DFT results

With PBEsol+SOC, we obtain for Fr1 Nb1 S2 Se2 Tl2 (Fmm2) (remark: doubtful: it includes the strain energy of another functional's geometry) a mixing energy relative to FrTl$_{2}$NbS$_{4}$ and FrTl$_{2}$NbSe$_{4}$ in the I-42m structure of -13.18 meV per atom.